At the optB88-vdW level, gamma-TeO2 (shear strain of +6.75% between the [010] and [100] directions) shows a calculated energy gap of 2.98 eV. Experimentally, unstrained TeO2 (α, P41212) has an optical gap of 3.75 eV.

At the HSE06 hybrid DFT level, CuZnP2O7 [C2] shows a calculated energy gap of 3.47 eV.

At the r2SCAN+rVV10 level, orthorhombic BSe [Fmm2, #42] shows a calculated energy gap of 2.09 eV.

According to N12-SX, Sn2MnTe4 [C2/m] (spins up-up-down) has a calculated energy gap of 0.00 eV.

According to GGA-PBEsol, cubic InP [Pm-3m, #221] has a calculated energy gap of 0.00 eV. When InP (sphalerite, F-43m) is measured, the band gap is 1.35 eV (at Γ).

According to M08-SO, monoclinic C8H4N2S2 [P21/c, #14] (at a pressure of 6 GPa) has a calculated energy gap of 5.71 eV.

At the GLLB-SC level, tetragonal VInO4 [I41/a, #88] (shear strain of +3% between the [100] and [001] directions) shows a calculated energy gap of 3.34 eV.

According to N12-SX, orthorhombic Li3ClI2 [Imm2, #44] has a calculated energy gap of 5.20 eV.